Formula & Space group & System & Theory & Remark & Result & expt. \\
\hline
orthorhombic vanadium(III) orthophosphate & Cmcm & temperature: 300 & hybrid DFT (HSE06) & without scattering by spins & largest principal value of the lattice thermal conductivity tensor at 300 K (HSE06, phonon BTE) 25.24 W/(m K); average isotopically pure lattice thermal conductivity at 300 K (BTE, HSE06) 21.26 W/(m K); a-axis lattice thermal conductivity at 300 K (BTE, HSE06) 25.24 W/(m K); lattice thermal conductivity κ$_b$ at 300 K from HSE06 BTE calculations 19.56 W/(m K); HSE06 lattice thermal conductivity κ$_{lat}$ in the c direction at 300 K from the phonon Boltzmann equation 18.91 W/(m K) & - \\
CuCd2InS4 & I-42m & - & hybrid DFT (HSE06) & - & largest principal value of the lattice thermal conductivity tensor at 300 K (HSE06, phonon BTE) 8.34 W/(m K); HSE06 isotope effect P = κ$_{pure}$/κ$_{nat}$ − 1 on the lattice thermal conductivity at 300 K 0.97 % & - \\
AgCd2AlTe4 & I-42m & - & hybrid DFT (HSE06) & - & largest principal value of the lattice thermal conductivity tensor at 300 K (HSE06, phonon BTE) 2.62 W/(m K) & - \\
Ca2V2O7 & P-1 & - & hybrid DFT (HSE06) & - & largest principal value of the lattice thermal conductivity tensor at 300 K (HSE06, phonon BTE) 3.41 W/(m K) & - \\
CuHg$_2$AlS$_4$ & I$\bar{4}$ & - & hybrid DFT (HSE06) & - & largest principal value of the lattice thermal conductivity tensor at 300 K (HSE06, phonon BTE) 1.40 W/(m K) & - \\
MgAl2O4 spinel & Fd-3m & temperature: 300 & hybrid DFT (HSE06) & - & largest principal value of the lattice thermal conductivity tensor at 300 K (HSE06, phonon BTE) 36.05 W/(m K); average isotopically pure lattice thermal conductivity at 300 K (BTE, HSE06) 36.61 W/(m K); relative contribution of four-phonon processes to the scattering of heat-carrying modes at 300 K, from the Boltzmann transport equation with HSE06 2.6 %; phonon MFP at 50% of cumulative κ$_L$ at 300 K from the HSE06 Boltzmann transport equation 88.5 nm; a-axis lattice thermal conductivity at 300 K (BTE, HSE06) 36.05 W/(m K); lattice thermal conductivity κ$_b$ at 300 K from HSE06 BTE calculations 36.05 W/(m K) & thermal conductivity = 15.1 W/(m K) (spinel, ceramic) \\
Zn$_2$GeSiN$_4$ & Pmn2$_1$ & - & hybrid DFT (HSE06) & - & largest principal value of the lattice thermal conductivity tensor at 300 K (HSE06, phonon BTE) 64.51 W/(m K) & - \\
orthorhombic ZnSnN2 & Pna21 & - & hybrid DFT (HSE06) & - & largest principal value of the lattice thermal conductivity tensor at 300 K (HSE06, phonon BTE) 47.72 W/(m K); HSE06 isotope effect P = κ$_{pure}$/κ$_{nat}$ − 1 on the lattice thermal conductivity at 300 K 15.1 % & - \\
GaCrF$_6$ & R$\bar{3}$ & temperature: 300 & hybrid DFT (HSE06) & without scattering by spins & largest principal value of the lattice thermal conductivity tensor at 300 K (HSE06, phonon BTE) 11.21 W/(m K); average isotopically pure lattice thermal conductivity at 300 K (BTE, HSE06) 8.83 W/(m K); a-axis lattice thermal conductivity at 300 K (BTE, HSE06) 7.62 W/(m K); lattice thermal conductivity κ$_b$ at 300 K from HSE06 BTE calculations 7.62 W/(m K); HSE06 lattice thermal conductivity κ$_{lat}$ in the c direction at 300 K from the phonon Boltzmann equation 11.21 W/(m K) & - \\
AlCrW$_2$O$_8$ & Cm & temperature: 300 & hybrid DFT (HSE06) & without scattering by spins & largest principal value of the lattice thermal conductivity tensor at 300 K (HSE06, phonon BTE) 46.18 W/(m K); average isotopically pure lattice thermal conductivity at 300 K (BTE, HSE06) 31.91 W/(m K); a-axis lattice thermal conductivity at 300 K (BTE, HSE06) 25.02 W/(m K); lattice thermal conductivity κ$_b$ at 300 K from HSE06 BTE calculations 46.18 W/(m K); HSE06 lattice thermal conductivity κ$_{lat}$ in the c direction at 300 K from the phonon Boltzmann equation 23.09 W/(m K) & - \\
BaMgSi & Pnma & - & hybrid DFT (HSE06) & - & largest principal value of the lattice thermal conductivity tensor at 300 K (HSE06, phonon BTE) 3.29 W/(m K); HSE06 isotope effect P = κ$_{pure}$/κ$_{nat}$ − 1 on the lattice thermal conductivity at 300 K 1.08 % & - \\
SnGe$_3$O$_8$ & P3$_2$21 & temperature: 300 & hybrid DFT (HSE06) & - & largest principal value of the lattice thermal conductivity tensor at 300 K (HSE06, phonon BTE) 4.27 W/(m K); average isotopically pure lattice thermal conductivity at 300 K (BTE, HSE06) 2.66 W/(m K); relative contribution of four-phonon processes to the scattering of heat-carrying modes at 300 K, from the Boltzmann transport equation with HSE06 33.0 %; phonon MFP at 50% of cumulative κ$_L$ at 300 K from the HSE06 Boltzmann transport equation 32.0 nm; a-axis lattice thermal conductivity at 300 K (BTE, HSE06) 1.80 W/(m K); lattice thermal conductivity κ$_b$ at 300 K from HSE06 BTE calculations 1.80 W/(m K) & - \\
Cu$_2$HgGeTe$_2$S$_2$ & C2 & temperature: 300 & hybrid DFT (HSE06) & - & largest principal value of the lattice thermal conductivity tensor at 300 K (HSE06, phonon BTE) 1.86 W/(m K); average isotopically pure lattice thermal conductivity at 300 K (BTE, HSE06) 1.63 W/(m K); relative contribution of four-phonon processes to the scattering of heat-carrying modes at 300 K, from the Boltzmann transport equation with HSE06 19.7 %; phonon MFP at 50% of cumulative κ$_L$ at 300 K from the HSE06 Boltzmann transport equation 80.8 nm; a-axis lattice thermal conductivity at 300 K (BTE, HSE06) 1.65 W/(m K); lattice thermal conductivity κ$_b$ at 300 K from HSE06 BTE calculations 1.60 W/(m K) & - \\
zircon lutetium vanadate & - & temperature: 300 & hybrid DFT (HSE06) & - & largest principal value of the lattice thermal conductivity tensor at 300 K (HSE06, phonon BTE) 7.39 W/(m K); average isotopically pure lattice thermal conductivity at 300 K (BTE, HSE06) 6.45 W/(m K); relative contribution of four-phonon processes to the scattering of heat-carrying modes at 300 K, from the Boltzmann transport equation with HSE06 7.0 %; phonon MFP at 50% of cumulative κ$_L$ at 300 K from the HSE06 Boltzmann transport equation 26.5 nm; a-axis lattice thermal conductivity at 300 K (BTE, HSE06) 5.97 W/(m K); lattice thermal conductivity κ$_b$ at 300 K from HSE06 BTE calculations 5.97 W/(m K) & thermal conductivity = 7.5 W/(m K) (single crystal, along a, undoped, approximate literature average) \\
Ag$_3$In$_2$GaSe$_6$ & C2 & temperature: 300 & hybrid DFT (HSE06) & - & largest principal value of the lattice thermal conductivity tensor at 300 K (HSE06, phonon BTE) 1.19 W/(m K); average isotopically pure lattice thermal conductivity at 300 K (BTE, HSE06) 1.14 W/(m K); relative contribution of four-phonon processes to the scattering of heat-carrying modes at 300 K, from the Boltzmann transport equation with HSE06 24.4 %; phonon MFP at 50% of cumulative κ$_L$ at 300 K from the HSE06 Boltzmann transport equation 57.8 nm; a-axis lattice thermal conductivity at 300 K (BTE, HSE06) 1.15 W/(m K); lattice thermal conductivity κ$_b$ at 300 K from HSE06 BTE calculations 1.05 W/(m K) & - \\
wurtzite gallium mononitride & - & temperature: 300 & hybrid DFT (HSE06) & - & largest principal value of the lattice thermal conductivity tensor at 300 K (HSE06, phonon BTE) 236.68 W/(m K); average isotopically pure lattice thermal conductivity at 300 K (BTE, HSE06) 319.40 W/(m K); relative contribution of four-phonon processes to the scattering of heat-carrying modes at 300 K, from the Boltzmann transport equation with HSE06 6.0 %; phonon MFP at 50% of cumulative κ$_L$ at 300 K from the HSE06 Boltzmann transport equation 353.5 nm; a-axis lattice thermal conductivity at 300 K (BTE, HSE06) 236.68 W/(m K); lattice thermal conductivity κ$_b$ at 300 K from HSE06 BTE calculations 236.68 W/(m K) & thermal conductivity = 2 W/(cm K) (single crystal, 1e+18 carriers per cm³, in the basal plane, 298 K, n-type, laser flash) \\